Calculated properties

| crystal | case | theory | remark | transition-state destabilization relative to the clean surface, both energies referenced to the gas (positive = less stable) [eV] |
|---|---|---|---|---|
| the reaction H2O* → OH* + H* on Ru(10-15) precovered with 1.8 acac per nm² | 1.69 nm² cell, acac: acetylacetonate | RPBE//rev-vdW-DF2 | the barrier may be far too high, as the path may not begin at the reactant's lowest pose; the clean surface's cell may differ in width | 0.25 |
| HCOOH(ads) → COOH(ads) + H(ads) on Rh(111) at a CO precoverage of 6.0 nm⁻² | in-plane cell area 1.01 nm² | optB88-vdW//rev-vdW-DF2 | the same calculation in rev-vdW-DF2 missed its lab check on clean surfaces' barriers; the clean surface's value is doubtful | -0.17 |
| HF* → F* + H* on F-precovered Mo(321) (10.8 F atoms/nm²) | in-plane cell area 1.11 nm² | RPBE//rev-vdW-DF2 | the barrier may be too high, as the path starts above the reactants' lowest state; it binds differently on the clean surface | 0.98 |
| surface step CH$_3$OH* + Cl* → CH$_3$O* + HCl* on an Ir(111) slab carrying 7.8 preadsorbed Cl atoms per nm² | in-plane cell area 1.03 nm² | r2SCAN+rVV10//rev-vdW-DF2 | the same calculation in rev-vdW-DF2 missed its lab check on clean surfaces' barriers; the barrier may be too high, as the path starts above the reactants' lowest state; the layer rearranges into a higher form than its reference, and a lower one may exist; the search may have missed a lower arrangement of the layer; it binds differently on the clean surface | 1.07 |
| H loss from SiHCl$_3$* to give SiCl$_3$* and H* on the Si-terminated (111) facet of C54-type TiSi$_2$ already carrying 8.8 Si adatoms per nm² | in-plane cell area 1.36 nm² | RPBE//rev-vdW-DF2 | the clean surface's value is doubtful; it binds differently on the clean surface | 0.96 |
| reaction Al(CH3)3* → Al(CH3)2* + CH3* on Al/Ni-terminated NiAl(110) precovered with 7.5 Cl per nm² | in-plane cell area 0.94 nm² | RPBE//rev-vdW-DF2 | it binds differently on the clean surface | 1.38 |
| reaction CO* → C* + O* on Al-terminated θ-CuAl2(001) precovered with 10.9 O per nm² | in-plane cell area 1.46 nm² | r2SCAN+rVV10//rev-vdW-DF2 | the same calculation in rev-vdW-DF2 missed its lab check on clean surfaces' barriers; the layer has a lower arrangement that the search missed; the saddle has no imaginary mode on a rigid slab; the surface itself rearranges; the layer rearranges into a higher form than its reference, and a lower one may exist; may include a further rebuilding of the surface; the saddle is mainly another motion than the bond's breaking | -0.33 |